Computed values

HfVW (Imma) by r2SCAN -> absorptive part ε<sub>2</sub> of the interband dielectric function averaged from 800 to 2500 nm 43
monoclinic Ti<sub>2</sub>Pd<sub>4</sub>Zn<sub>3</sub> intermetallic (C2/m) by r2SCAN -> absorptive part ε<sub>2</sub> of the interband dielectric function averaged from 800 to 2500 nm 39